DFT results

At the r2SCAN meta-GGA level, the (0001) surface of β-YAl3 (space group R-3m) shows a work function of 3.95 eV.

At the the study of a defect in HSE06 (with r²SCAN+rVV10's lattice and size correction) level, a Pd-for-Cu substitution in monoclinic Cu₃Ga₃Te₄Se₂ (space group C2, No. 5) shows a defect's acceptor level by HSE06, above the valence-band top of 0.57 eV and a defect's deepest level by HSE06, from the nearer band edge of 0.57 eV.